| Formula | Case | Theory | Remark | Result |
|---|---|---|---|---|
| HCl-treated amorphous InGaZnO4 (bare before treatment, 0.9 HCl/nm² adsorbed) | surface unit cell of 1.16 nm² | r2SCAN+rVV10 | one patch of a glass that a learned potential made | mean Bader charge before the modification (surface O bonded to 1 H of the added atoms) -1.19 e; mean Bader charge after the modification (surface O bonded to 1 H of the added atoms) -1.24 e; mean length of the intact back bonds to Ga, In before the modification (surface O bonded to 1 H of the added atoms) 1.888 Å; mean length of the intact back bonds to Ga, In after the modification (surface O bonded to 1 H of the added atoms) 2.013 Å |
| HBr-treated amorphous HfO2 (bare before treatment, 5.0 HBr/nm² adsorbed) | surface unit cell of 1.20 nm² | r2SCAN+rVV10 | a rebuilt layer, which a real surface needn't reach; one patch of a glass that a learned potential made | mean Bader charge before the modification (surface O bonded to 1 H of the added atoms) -1.31 e; mean Bader charge after the modification (surface O bonded to 1 H of the added atoms) -1.32 e; mean length of the intact back bonds to Hf before the modification (surface O bonded to 1 H of the added atoms) 2.061 Å; mean length of the intact back bonds to Hf after the modification (surface O bonded to 1 H of the added atoms) 2.188 Å |
| initially clean α-Al2O3(0001) after 1:2 replacement of oxygen by fluorine (10.2 O nm⁻² replaced) | surface unit cell of 1.37 nm² | r2SCAN+rVV10 | a rebuilt layer, which a real surface needn't reach | mean Bader charge before the modification (surface Al bonded to 2 F of the added atoms) 2.60 e; mean Bader charge after the modification (surface Al bonded to 2 F of the added atoms) 2.61 e; mean length of the intact back bonds to O before the modification (surface Al bonded to 2 F of the added atoms) 1.916 Å; mean length of the intact back bonds to O after the modification (surface Al bonded to 2 F of the added atoms) 1.891 Å |
| silicon (100)-(2×1) with a single hydrogen on each dimer atom, after adsorbing 5.1 HF per square nanometre | surface unit cell of 1.18 nm² | r2SCAN+rVV10 | a rebuilt layer, which a real surface needn't reach | mean Bader charge before the modification (surface Si bonded to 1 H of the added atoms) -0.02 e; mean Bader charge after the modification (surface Si bonded to 1 H of the added atoms) 0.72 e; mean length of the intact back bonds to Si before the modification (surface Si bonded to 1 H of the added atoms) 2.364 Å; mean length of the intact back bonds to Si after the modification (surface Si bonded to 1 H of the added atoms) 2.364 Å |
| originally pristine α-quartz SiO2(0001) siloxane surface that has adsorbed 4.9 HF per square nanometer | surface unit cell of 1.44 nm² | r2SCAN+rVV10 | a rebuilt layer, which a real surface needn't reach | mean Bader charge before the modification (lifted surface O bonded to 1 H of the added atoms) -1.67 e; mean Bader charge after the modification (lifted surface O bonded to 1 H of the added atoms) -1.47 e; mean length of the intact back bonds to Si before the modification (lifted surface O bonded to 1 H of the added atoms) 1.613 Å; mean length of the intact back bonds to Si after the modification (lifted surface O bonded to 1 H of the added atoms) 1.604 Å |
| initially bare AlN(10-10), after adsorbing 2.2 H per nm² | 0.93 nm² cell | r2SCAN+rVV10 | - | mean Bader charge before the modification (surface N bonded to 1 H of the added atoms) -2.42 e; mean Bader charge after the modification (surface N bonded to 1 H of the added atoms) -2.04 e; mean length of the intact back bonds to Al before the modification (surface N bonded to 1 H of the added atoms) 1.804 Å; mean length of the intact back bonds to Al after the modification (surface N bonded to 1 H of the added atoms) 1.897 Å |